Calculated properties

Task: estimate the PBEsol (partly with r2SCAN force constants) + T-matrix and Boltzmann transport result for the Co interstitial (Coᵢ) in diamond (C) (charge state -1, free-carrier scattering neglected, defect concentration 1 × 10²⁰ cm⁻³) (remark: the same calculation in r2SCAN missed its lab check on dopants that give free carriers; from a small supercell, whose images affect the defect strongly).
Answer: κ_L (300 K, boundary MFP 20 nm) 56.3 W/mK, κ_L (300 K, boundary MFP 100 nm) 127 W/mK and κ_L (300 K, boundary MFP 1000 nm) 199 W/mK

Q: What does r2SCAN+rVV10 give for SiMe2Cl2 adsorbed on bare NiSi(010), in the setting Pnma, whose b is the shortest axis (associative (non-dissociative) adsorption at 0.89 nm⁻²) (remark: not checked against measurements; the thin slab distorts; the surface is metastable, as it has a lower form; at best metastable, as a reacted form is lower in r2SCAN+rVV10)?
A: The adsorption energy E_ads (negative = exothermic) is -0.70 eV.